We ran TM on ordered SrGaAlTe0.5S3.5 (No. 8) (+2.4% strain along [100], no Poisson relaxation) (remark: doubtful: the cell isn't fully relaxed) and found that its computed band gap is 2.84 eV.